DFT results

HfO₂/SiO₂ on a (001)-oriented silicon substrate, Si atom (bonded to 4 Si at 2.34 to 2.35 Å; 2.7 Å from the defect's centre; 7.2 Å into the Si from the Si/SiO2 interface at the channel's lower face) at interstitial H (charge -1; 7.4 Å into the Si from the Si/SiO2 interface at the channel's lower face) in a stack by r2SCAN ΔSCF on HSE06 geometries (remark: atoms' shifts narrowly missed their lab check; one small model of the interface; the frozen core made Si's shifts 12% too large in test molecules) -> core-level Si 2p binding-energy shift (relative to the same atom without the defect) -0.47 eV
silicon nitride wet-etch step in which water, aided by H₃PO₄, cleaves the Si-N bond of the model cluster Si(NH₂)₃-N(SiH₃)₂ in aqueous solution, 3 further explicit waters, etchant at 1 mol/L, associative path by ωB97M-V/C-PCM//B3LYP-D4 (remark: this method missed its lab check) -> Gibbs energy of the reactant complex relative to the separated reactants (25 °C) 15.7 kJ/mol, Gibbs energy of the first transition state relative to the separated reactants (Si-O forms, 25 °C) 21.6 kJ/mol, Gibbs energy of the first intermediate relative to the separated reactants (adduct, 25 °C) -1.1 kJ/mol, Gibbs energy of the second transition state relative to the separated reactants (2 H transfers, 25 °C) 10.2 kJ/mol, Gibbs energy of the second intermediate relative to the separated reactants (adduct, 25 °C) -41.3 kJ/mol, Gibbs energy of the third intermediate relative to the separated reactants (adduct, 25 °C) -18.8 kJ/mol
a-InGaZnO₄, In atom (bonded to 6 O; 3.30 Å from the defect) at interstitial H (charge -1; as H on metal; nearest metals Zn at 1.7 Å, Ga at 1.9 Å, In at 3.0 Å, In at 3.3 Å and Zn at 3.4 Å) by DFT-r2SCAN (remark: not checked against measurements; a learned potential made the glass; usually not the lowest form at this charge; without the cell's charged background, about 0.2 eV higher per unit of positive charge; with the core hole its sign may differ) -> initial-state In 1s binding-energy shift (relative to its element's mean in the defect-free film) 0.04 eV, initial-state In 1s binding-energy shift (relative to the same atom without the defect) -0.32 eV
otherwise H-covered Si(001)-2×1 with unrebonded SB steps, reaction BH3(g) → BH2* + H* (dissociative adsorption) at two neighbouring atoms of a step's edge (bare Si and bare Si), 4.73 nm² cell by rev-vdW-DF2//r2SCAN+rVV10 (remark: not checked against measurements) -> adsorption energy before reaction (negative if bound) -1.25 eV, reaction energy (from the separated reactants to the product) -2.07 eV